DFT results

CoBe4Al [#216] | r²SCAN | D_calc: 3.87 g/cm^3 | E_compound − E_competing phases: -139 meV atom⁻¹ | cohesive energy per atom: 4.25 eV per atom
Cs2ZnTe2 [#49] | r²SCAN+rVV10 | D_calc: 4.66 g/cm^3 | E_compound − E_competing phases: 10 meV atom⁻¹ | cohesive energy per atom: 2.72 eV per atom
Ti2TaNbC4 [P63mc] | r²SCAN | D_calc: 8.02 g/cm^3 | E_compound − E_competing phases: 93 meV atom⁻¹ | cohesive energy per atom: 7.56 eV per atom | N(EF): 0.34 per eV per atom
Ca15OsO16 [#229] | r²SCAN | D_calc: 4.06 g/cm^3 | E_compound − E_competing phases: 93 meV atom⁻¹ | cohesive energy per atom: 5.64 eV per atom
Cs4Mg3Cd3Te8 [I222] | r²SCAN+rVV10 | D_calc: 4.82 g/cm^3 | E_compound − E_competing phases: 0 meV atom⁻¹ | cohesive energy per atom: 2.86 eV per atom
TlAs [F-43m] | r²SCAN+rVV10 | D_calc: 7.68 g/cm^3 | E_compound − E_competing phases: 109 meV atom⁻¹ | cohesive energy per atom: 2.62 eV per atom | N(EF): 0.02 per eV per atom
Na2Pd2In [#11], ISPIN = 1 | r²SCAN+rVV10 | D_calc: 6.05 g/cm^3 | cohesive energy per atom: 3.06 eV per atom | N(EF): 0.357 per eV per atom
CuZn6AlTe2S6 [#8] | r²SCAN | D_calc: 4.53 g/cm^3 | cohesive energy per atom: 3.21 eV per atom
Cs2NaCaH5 [#107] | r²SCAN+rVV10 | D_calc: 2.79 g/cm^3 | E_compound − E_competing phases: 84 meV atom⁻¹ | cohesive energy per atom: 2.20 eV per atom
KTaW8Se6S12 [P63/mmc] | r²SCAN+rVV10 | D_calc: 6.58 g/cm^3 | E_compound − E_competing phases: 12 meV atom⁻¹ | cohesive energy per atom: 5.51 eV per atom
Fe2ReIn [Cmcm] | r²SCAN | D_calc: 10.65 g/cm^3 | E_compound − E_competing phases: 45 meV atom⁻¹ | cohesive energy per atom: 4.77 eV per atom | N(EF): 0.56 per eV per atom
Li2MgSiTe2Se2 [#1] | r²SCAN+rVV10 | D_calc: 3.72 g/cm^3 | E_compound − E_competing phases: 29 meV atom⁻¹ | cohesive energy per atom: 3.45 eV per atom
RaLaSiO2N2H [#62] | r²SCAN+rVV10 | D_calc: 6.91 g/cm^3 | E_compound − E_competing phases: 49 meV atom⁻¹ | cohesive energy per atom: 5.65 eV per atom
Na6Bi2O [#12] | r²SCAN+rVV10 | D_calc: 4.29 g/cm^3 | E_compound − E_competing phases: 35 meV atom⁻¹ | cohesive energy per atom: 2.38 eV per atom | N(EF): 0.02 per eV per atom
CsAgBr2 [#63] | r²SCAN+rVV10 | D_calc: 5.03 g/cm^3 | E_compound − E_competing phases: -6 meV atom⁻¹ | cohesive energy per atom: 2.98 eV per atom
Ga13As5O32 [#2] | r²SCAN+rVV10 | D_calc: 5.94 g/cm^3 | E_compound − E_competing phases: 16 meV atom⁻¹ | cohesive energy per atom: 4.78 eV per atom
LiBeGaAs2 [#115] | r²SCAN | D_calc: 4.53 g/cm^3 | E_compound − E_competing phases: 38 meV atom⁻¹ | cohesive energy per atom: 3.28 eV per atom
InGa3As3P [#31] | r²SCAN+rVV10 | D_calc: 5.20 g/cm^3 | E_compound − E_competing phases: 29 meV atom⁻¹ | cohesive energy per atom: 3.47 eV per atom
Ni2Pd3Te5Se5 [#29] | r²SCAN+rVV10 | D_calc: 7.73 g/cm^3 | E_compound − E_competing phases: 71 meV atom⁻¹ | cohesive energy per atom: 3.55 eV per atom | N(EF): 0.50 per eV per atom
CsAl3Ge3O11 [#4] | r²SCAN | D_calc: 3.58 g/cm^3 | E_compound − E_competing phases: 26 meV atom⁻¹ | cohesive energy per atom: 5.49 eV per atom
Mg6ZnVO8 [P4/mmm] | r²SCAN+U | D_calc: 4.27 g/cm^3 | E_compound − E_competing phases: 54 meV atom⁻¹
SrSc11Zr4N16 [#139] | r²SCAN | D_calc: 5.12 g/cm^3 | cohesive energy per atom: 6.58 eV per atom | N(EF): 0.119 per eV per atom
Mg5PtV12O36 [#2], ISPIN = 1 | r²SCAN | D_calc: 4.11 g/cm^3 | cohesive energy per atom: 5.74 eV per atom
YBi7S12 [P21/m] | r²SCAN+rVV10 | D_calc: 6.58 g/cm^3 | E_compound − E_competing phases: 15 meV atom⁻¹ | cohesive energy per atom: 3.64 eV per atom